Computed values

[DFT-r2SCAN] hexagonal lanthanum(III) chloride (#176): ρ = 3.77 g cm⁻³, E_hull (compound itself excluded from the hull) = -450 meV atom⁻¹, cohesion energy = 4.75 eV atom⁻¹ [measured: density = 3.84 g/cm³ (298 K), cohesive energy = 4.84 eV per atom (heats of formation)]
[DFT-r2SCAN] Ba2Pd2Zn (#15): average volume per atom = 26.4 Å^3/atom
[r2SCAN+rVV10] Ta2NbBi (#123): average volume per atom = 21.8 Å^3/atom
[DFT-HSE06] aluminium monoxycarbide (#26): ΔH_f = -1.34 eV atom⁻¹
[DFT-r2SCAN] SrLuPt2 (#221): total magnetic moment per atom = 0.00 μB per atom
[RPBE] Pd8P (Cmmm), (151) surface: DFT-RPBE adsorption energy E_ads of O = 0.82 eV, DFT-RPBE adsorption energy E_ads of S = -1.30 eV, DFT-RPBE ΔΔE_ads(O − S) = 2.12 eV
[DFT-r2SCAN] InGaS3 (#2): ΔH_f = -0.78 eV atom⁻¹
[DFT-r2SCAN] La2MgGe2 (P4/mbm), (201) surface: surface energy σ = 1.02 J/m2
[HSE (33% exact exchange) defect energies in mass action] GaAs, doped with 10^20.7 cm⁻³ Cd, grown at 1000 °C with anion share 0.82: log₁₀ of the hole density in cm⁻³ = 20.46, solute supersaturation Δμ = 0.449 eV
[DFT-r2SCAN] BaCu4Al (#65): average volume per atom = 17.6 Å^3/atom
[DFT-r2SCAN] Co2GaAl (#225): maximum local moment m_max = 0.69 Bohr magnetons, spontaneous magnetization = 0.00 T, unsigned degree of spin polarisation at E_F = 0.0 %, energy of the lowest non-ferromagnetic order relative to the ferromagnetic state = -32 meV per magnetic atom
[DFT-r2SCAN] Lu3Y2Pt2In (#121), interstitial H atom (H_i): interstitial hydrogen binding energy = 1.21 eV, ΔV on adding one H atom = -0.2 Å3, ΔM_tot of the cell on adding one H atom = -0.95 Bohr magnetons